Computed values

HSE06 gives RbBrF₂ (space group R3̄m, no. 166) a formation energy per atom of -1.81 eV atom⁻¹.
HISS gives a (100) slab of Zn₃AuSr (space group I4mm, no. 107) (6.4 Å slab) (remark: doubtful: it includes the strain energy of another functional's geometry) a surface energy γ of 0.80 J/m².
GGA-PBEsol predicts that RuPt (space group R-3m) has a formation energy per atom of 0.09 eV atom⁻¹.
HSE06 predicts that Lu substituting for Sc in Sc2NO (space group R-3m) (1 in 26) has a DOS near EF (about ±0.4 eV) of 0.213 states/eV per atom.
r²SCAN predicts that a (100) slab of Ag₂Au₄Pd₅ (space group P1̄, no. 2) (4.8 Å slab) (remark: doubtful) has a DOS near EF (about ±0.2 eV) of 0.722 states/eV per atom.
HSE06 gives a (100) slab of Al₂CuAsSe₂ (space group I4̄m2, no. 119) (3.9 Å slab) a calculated energy gap of 1.82 eV.
HISS gives As incorporated on the Te sublattice in In₂Ag₂S₃Te (space group C2, no. 5) (with 12.5% arsenic) a total spin magnetic moment of the cell of 1 Bohr magnetons and a largest local magnetic moment (spin contribution) of 0.410 Bohr magnetons.
r²SCAN predicts that a (112̄0) slab of ZnAgHf (space group P6̄m2, no. 187) (6.8 Å slab) has a work function of 4.47 eV.
rev-vdW-DF2 gives a (100) slab of Rh₅Ge₂Si (space group Pbam, no. 55) (8.1 Å slab) a work function of 4.74 eV.
r²SCAN gives Bi₂ZnSc₆ (space group P6̄2m, no. 189) a formation energy per atom of -0.52 eV atom⁻¹.
GGA-PBEsol predicts that a (100) slab of Cu₂Rh₅Mn (space group I4/mmm, no. 139) (9.4 Å slab) has an average nearest-neighbour interatomic distance of 2.571 angstrom, a film thickness (nucleus to nucleus) of 7.501 angstrom and a min. internuclear distance of 2.540 angstrom.
mBEEF predicts that ZnAu₈Hf₂ (space group Immm, no. 71) (remark: doubtful: it includes the strain energy of another functional's geometry) has a formation energy per atom of -0.43 eV atom⁻¹.
mTASK gives Zr incorporated on the Sc sublattice in Ir₂TiScLa (space group I4̄m2, no. 119) (1 out of 5) (remark: doubtful: the average over energy may be far from the value at the Fermi level itself, and can even change the other way) a DOS near EF (about ±0.4 eV) of 0.806 states/eV per atom.
HSE06 predicts that a (001) slab of ZrHf₂Sc₈ (space group P1̄, no. 2) (13.7 Å slab) (remark: doubtful: it includes the strain energy of another functional's geometry) has a surface energy γ of 1.34 J/m².
r2SCAN+D3(BJ) gives Ge₃SSe₅ (space group P31m, no. 157) a formation energy per atom of -0.20 eV atom⁻¹.
GGA-PBEsol predicts that SrAuP (space group Cmc21) (remark: without LO-TO splitting) has an ω_max(Γ) of 315 cm-1.